Simulation summary

DFT (r2SCAN) run on a-InGaO (In:Ga = 2:1), O atom (bonded to 2 In and 1 Ga; to 3 In and 1 Ga without the defect; 2.47 Å from the defect) at an O vacancy with one H 4.1 Å away (charge -1; as H on metal; the missing O was bonded to 1 In and 2 Ga; the metals nearest to the vacant site are In at 1.6 Å, In at 1.6 Å, In at 2.9 Å, In at 3.2 Å and Ga at 3.5 Å) (remark: such values missed their lab check; a learned potential made the glass; metals trap two of the electrons, and in HSE06 such forms are almost never as stable as charge +1) finished: ¹⁷O NMR quadrupolar coupling parameter C_Q = 4.87 MHz, quadrupolar asymmetry parameter ηQ = 0.53
HSE06 on r²SCAN geometries run on amorphous In-Ga-Zn-O (In:Ga:Zn = 1:1:2), O atom (bonded to 1 In, 1 Ga and 2 Zn; 3.15 Å from the defect) at interstitial H (charge -1; as H on metal; nearest metals Zn at 1.8 Å, Zn at 1.8 Å, Zn at 2.5 Å, Zn at 2.7 Å and In at 3.0 Å) (remark: such values missed their lab check; a learned potential made the glass; usually not the lowest form at this charge) finished: ¹⁷O NMR quadrupolar coupling parameter C_Q = 1.83 MHz
DFT (r2SCAN) run on amorphous In-Ga-Zn oxide (In:Ga:Zn = 1:4:1), O atom (bonded to 3 Ga; 3.95 Å from the defect) at interstitial H (charge +1; as a hydroxyl; nearest metals Zn at 2.4 Å, Ga at 2.6 Å, In at 2.7 Å, Ga at 2.9 Å and Ga at 3.3 Å) (remark: such values missed their lab check; a learned potential made the glass) finished: ¹⁷O NMR quadrupolar coupling parameter C_Q = 6.51 MHz, quadrupolar asymmetry parameter ηQ = 0.25
LAK on r²SCAN geometries run on a-InGaO (In:Ga = 3:1), O atom (bonded to 3 In; 2.43 Å from the defect) at an O vacancy with one H 2.6 Å away (charge -1; as H on metal; the missing O was bonded to 3 In; the metals nearest to the vacant site are In at 1.6 Å, In at 2.2 Å, In at 2.5 Å, In at 2.8 Å and Ga at 3.0 Å) (remark: such values missed their lab check; a learned potential made the glass; it may ionize in a larger cell; metals trap two of the electrons, and in HSE06 such forms are almost never as stable as charge +1) finished: ¹⁷O NMR quadrupolar coupling parameter C_Q = 5.49 MHz
LAK on r²SCAN geometries run on a-InGaO (In:Ga = 1:2), O atom (bonded to 2 In and 2 Ga; 2.97 Å from the defect) at an O vacancy holding one H (charge -1; as H on metal; the missing O was bonded to 3 Ga; nearest metals Ga at 1.9 Å, Ga at 2.1 Å, Ga at 2.4 Å, Ga at 2.7 Å and Ga at 3.4 Å) (remark: such values missed their lab check; a learned potential made the glass; it may ionize in a larger cell; metals trap two of the electrons, and in HSE06 such forms are almost never as stable as charge +1) finished: ¹⁷O NMR quadrupolar coupling parameter C_Q = 3.02 MHz
HSE06 on r²SCAN geometries run on a-InZnO (In:Zn = 5:1), O atom (bonded to 4 In; 3.92 Å from the defect) at an O vacancy (charge +2; the missing O was bonded to 4 In; nearest metals In at 2.3 Å, In at 2.7 Å, In at 2.7 Å, In at 2.9 Å and In at 3.5 Å) (remark: such values missed their lab check; a learned potential made the glass; includes a lasting rearrangement of the glass) finished: ¹⁷O NMR quadrupolar coupling parameter C_Q = -2.36 MHz
DFT (r2SCAN) run on a-InZnO (In:Zn = 1:5), O atom (bonded to 4 Zn; 2.86 Å from the defect) at an O vacancy (charge 0; the missing O was bonded to 2 In and 2 Zn; nearest metals Zn at 1.7 Å, In at 1.9 Å, In at 2.3 Å, Zn at 2.3 Å and Zn at 2.9 Å) (remark: such values missed their lab check; a learned potential made the glass; it may ionize in a larger cell; the sign means little, as η is near 1) finished: ¹⁷O NMR quadrupolar coupling parameter C_Q = 2.06 MHz, quadrupolar asymmetry parameter ηQ = 0.96
DFT (r2SCAN) run on amorphous Ga-Zn oxide (Ga:Zn = 1:1), O atom (bonded to 3 Ga at 1.86 to 1.94 Å), defect-free, quenched sample 4 (remark: such values missed their lab check; a learned potential made the glass) finished: ¹⁷O NMR quadrupolar coupling parameter C_Q = 5.69 MHz, quadrupolar asymmetry parameter ηQ = 0.12
HSE06 on r²SCAN geometries run on a-InGaO (In:Ga = 1:1), O atom (bonded to 2 In and 2 Ga; 3.78 Å from the defect) at interstitial H (charge +1; as a hydroxyl; nearest metals Ga at 2.3 Å, Ga at 2.4 Å, Ga at 2.7 Å, Ga at 2.8 Å and In at 2.9 Å) (remark: such values missed their lab check; a learned potential made the glass) finished: ¹⁷O NMR quadrupolar coupling parameter C_Q = 2.51 MHz
HSE06 on r²SCAN geometries run on a-InZnO (In:Zn = 1:2), O atom (bonded to 1 In and 3 Zn; 3.60 Å from the defect) at an O vacancy with one H 4.2 Å away (charge -1; as H on metal; the missing O was bonded to 2 In and 2 Zn; the metals nearest to the vacant site are In at 1.6 Å, Zn at 2.0 Å, Zn at 2.5 Å, In at 3.1 Å and Zn at 3.3 Å) (remark: such values missed their lab check; a learned potential made the glass; it may ionize in a larger cell; metals trap two of the electrons, and in HSE06 such forms are almost never as stable as charge +1; the sign means little, as η is near 1) finished: ¹⁷O NMR quadrupolar coupling parameter C_Q = 2.71 MHz
LAK on r²SCAN geometries run on a-GaZnO (Ga:Zn = 1:5), O atom (bonded to 1 Ga and 2 Zn; 2.98 Å from the defect) at an O vacancy (charge 0; the missing O was bonded to 1 Ga and 3 Zn; nearest metals Zn at 1.4 Å, Zn at 1.8 Å, Zn at 1.9 Å, Ga at 3.0 Å and Zn at 3.4 Å) (remark: such values missed their lab check; a learned potential made the glass; includes a lasting rearrangement of the glass) finished: ¹⁷O NMR quadrupolar coupling parameter C_Q = -4.35 MHz
DFT (r2SCAN) run on amorphous In-Ga-Zn-O (In:Ga:Zn = 4:1:1), O atom (bonded to 3 In and 1 Zn at 1.93 to 2.48 Å), sample 7, generated by quenching, no defect introduced (remark: such values missed their lab check; a learned potential made the glass) finished: ¹⁷O NMR quadrupolar coupling parameter C_Q = 3.28 MHz, quadrupolar asymmetry parameter ηQ = 0.43